| crystal | symmetry | system | functional | remark | calculated widest DOS gap near the Fermi level EF [eV] | calculated energy gap between occupied and unoccupied states [eV] |
|---|---|---|---|---|---|---|
| ordered BeS0.5Te0.5 | I-42d | Cl at the S position, 1 in every 8 substituted | SG4 | - | 1.766 | 0.000 |
| Sr3CaIrO6 | R-3c | Cl at the O position, 1 in every 24 substituted | r2SCAN+D3(BJ) | doubtful: the cells may differ in a second way, such as a distortion that only some of them made, so their differences needn't come from the stated change | 2.123 | 0.113 |